Calculated properties

r2SCAN run on LaYIn2O6 [P3m1] finished: CBM effective mass = 0.35 m_e
PET-OMat-S (machine-learned potential) run on In₄N₃P [P3m1] finished: atomic volume = 18.4 Å^3/atom
PBE run on InAlO3 [R3m], +0.8% uniaxial strain along [0001] finished: atomic volume = 11.3 Å^3/atom
LDA run on MnWO4 [P2/c], spins ferromagnetic finished: highest spin moment of any atom = 4.164 μ_B; vs expt.: MnWO4 (P2/c): ordered moment = 4.42 μB (for Mn)
PBE run on ordered Ge₀.₄Si₀.₆ [R3m], biaxial ε∥ = +2.4%, (0001) plane finished: strain perpendicular to the (0001) plane = -0.824 %
PBEsol run on YAg₅ [P6/mmm] finished: atomic volume = 19.6 Å^3/atom
PBE run on Sn₃Si₄Ge₇ [R3m], biaxial ε∥ = +1.5%, (0001) plane finished: atomic volume = 25.8 Å^3/atom
MACE-MPA-0 (machine-learned potential) run on BaZnC2O6 [R-3m] finished: lowest zone-center optical phonon frequency (negative if imaginary) = -97.66 cm^-1
PBEsol run on Li4SrSe2I2 [P4/mmm] finished: unit cell dimension a = 4.686 angstrom, lattice parameter c = 11.26 angstrom, density = 3.541 g cm⁻³, mean distance to the closest neighbouring atom = 2.679 angstrom
PET-OMat-S (machine-learned potential) run on Ba₂TiOF₆ [Cc], uniaxially strained by +1.5% along [010] finished: elastic strain energy = 0.623 meV atom⁻¹, uniaxial stress σ (positive in tension) = 0.809 GPa
PBE run on PbGe₄Se₂Te₃ [I4mm] finished: density = 6.048 g cm⁻³, mean distance to the closest neighbouring atom = 2.778 angstrom, unit cell dimension a = 4.189 angstrom, lattice parameter c = 32.50 angstrom, mean Pb-site bond distance (CN = 5) = 3.176 angstrom
PBE run on Lu₂V₃Ge₄ [P2₁/c] finished: formation energy = -0.58 eV per atom
PBEsol run on MoAg [Cmmm] finished: atomic volume = 15.8 Å^3/atom
PBE run on RhNi₂Al₃ [P-3m1] finished: resistivity–mean free path product in the basal plane = 8.490 10⁻¹⁶ Ω m², ρ × λ parallel to the c axis = 7.569 10⁻¹⁶ Ω m², polycrystalline Poisson's ratio ν (Hill average) = 0.365, polycrystalline longitudinal sound velocity = 5.999 km/s, shear sound speed (polycrystalline) = 2.766 km/s, elastic Debye temperature θD = 397.7 K
TPSS run on AuGaSeTe [R3m] finished: density of states N(E) averaged over approximately EF ± 0.2 eV = 0.179 states/eV per atom, average band velocity magnitude at EF = 3.988 10⁵ m/s
PBE+D3(BJ) run on Al₂AsBi [P-4m2] finished: atomic volume = 27.1 Å^3/atom